DFT results

At the SCAN0 level, MgPb3SnS5 in Cm, no. 8 shows a computed largest gap near EF of 1.673 eV and a computed occupied-unoccupied gap of 1.673 eV.
At the SCAN+rVV10 level, gallium-site carbon (C_Ga) in hexagonal YGaO3 in P63cm, no. 185 (1-in-6 replacement) shows a computed largest gap near EF of 2.626 eV and a computed occupied-unoccupied gap of 0.000 eV.
According to HSE06, a neutral Se vacancy (4-fold site) in TlCuZrSe3 in Cmcm (36-atom cell) has a computed largest gap near EF of 1.246 eV and a computed occupied-unoccupied gap of 1.246 eV.
At the optB88-vdW level, Mn substituting for In in delafossite CuInO2 in R-3m (1 in 7) shows a computed largest gap near EF of 0.446 eV and a computed occupied-unoccupied gap of 0.000 eV.